Calculated properties

| Compound | Functional | Remark | log10 k_des (s⁻¹) at 200 °C | log10 k_des (s⁻¹) at 300 °C | log10 k_des (s⁻¹) at 400 °C |
|---|---|---|---|---|---|
| CpAl(N(CH3)2)2 on Al/Ru-terminated RuAl(110) | detailed balance with unit sticking on rev-vdW-DF2 | this method missed its lab check on binding energies; an adsorbate's ring lies on the surface, and has nearly left its metal | -21.2 | -13.6 | -8.3 |